Computed values

r2SCAN+D3(BJ)-ATM gives Sc5S2 (0 0 1) [C2/c, no. 15] (9.3 Å slab) (remark: doubtful: it includes the strain energy of another functional's geometry) a γ_surf of 1.49 J/m2.
DFT-PBEsol predicts that Mg2Zn2S3Te (0 1 0) [Cm, no. 8] (8.0 Å slab) has an E_vac − E_CBM of 3.44 eV.